Computed values

| Crystal | Functional | Remark | Result |
|---|---|---|---|
| Si₀.₆B₀.₃₂Al₀.₀₈O₀.₇₂N₀.₇₂ glass | r²SCAN+rVV10 | a learned potential made the glass | mean Born charge (Al) 2.75 e; mean Born charge (B) 2.03 e; mean Born charge (N) -2.09 e; mean Born charge (O) -1.82 e; mean Born charge (Si) 3.22 e |
| amorphous Si95B5 oxynitride with 5% N | r²SCAN+rVV10 | a learned potential made the glass; the cells have voids | Cahill-Pohl minimum thermal conductivity at 300 K 1.1 W/(m K); Cahill-Pohl minimum thermal conductivity at high temperature 1.3 W/(m K); longitudinal speed of sound 6.20 km/s; transverse speed of sound 3.65 km/s |
| Nb₂O₅–La₂O₃ glass (53 mol% Nb₂O₅, 47 mol% La₂O₃) | DFT (r2SCAN) | a learned potential made the glass | static dielectric constant 23.041 |
| amorphous Si65N35 at 2.270 g/cm³ | r²SCAN+rVV10 | a learned potential made the glass; this method failed its lab check; its conductivities tend to be low | Allen-Feldman thermal conductivity at 300 K 0.768 W/(m K); thermal diffusivity at 300 K 0.465 mm²/s |
| Ta₂O₅–TiO₂–SiO₂ glass (27.4 mol% Ta₂O₅, 42 mol% TiO₂, 30.6 mol% SiO₂) | r²SCAN+rVV10 | a learned potential made the glass | density 5.350 g/cm³; Young's modulus 85.232 GPa; mean coordination of the cations 5.076; mean bond length 1.866 Å; formation energy -3.074 eV/atom |
| B₂O₃–MgO–Al₂O₃–SiO₂ glass (45.6 mol% B₂O₃, 30.4 mol% MgO, 14.4 mol% Al₂O₃, 9.6 mol% SiO₂) | r²SCAN+rVV10 | a learned potential made the glass | longitudinal speed of sound 5.70 km/s; transverse speed of sound 3.20 km/s |
| As₁₉Sb₅₀S₃₁ glass (at.%) | r²SCAN+rVV10 | a learned potential made the glass; this method failed its lab check; its conductivities tend to be low | Allen-Feldman thermal conductivity (600 K) 0.176 W/(m K) |
| amorphous As27Te64.2Se8.8 | hybrid DFT (HSE06) | a learned potential made the glass | theoretical gap without tail states 1.323 eV |
| SnO₂-In₂O₃ glass (molar ratio 78.8:21.2) | r²SCAN with HSE06's shift | a learned potential made the glass | refractive index at 633 nm 2.097 |
| In₂O₃–Ga₂O₃–GeO₂ glass (53.2 mol% In₂O₃, 27 mol% Ga₂O₃, 19.8 mol% GeO₂) | r²SCAN+rVV10 | a learned potential made the glass; this method failed its lab check; its conductivities tend to be low | Allen-Feldman thermal conductivity (600 K) 0.868 W/(m K) |
| Hf₀.₈₅Si₀.₁₅O₀.₈N₀.₈ glass | r²SCAN+rVV10 | a learned potential made the glass | harmonic heat capacity (100 K) 0.112 J/(g K); harmonic heat capacity (150 K) 0.163 J/(g K); harmonic heat capacity (200 K) 0.204 J/(g K); harmonic heat capacity (250 K) 0.237 J/(g K); harmonic heat capacity (300 K) 0.262 J/(g K); harmonic heat capacity (400 K) 0.295 J/(g K) |
| La₂O₃–Al₂O₃–Ta₂O₅ glass (53 mol% La₂O₃, 34 mol% Al₂O₃, 13 mol% Ta₂O₅) | r²SCAN+rVV10 | a learned potential made the glass | density 5.721 g/cm³; Young's modulus 85.820 GPa; mean coordination of the cations 5.895; mean bond length 2.261 Å; formation energy -3.491 eV/atom |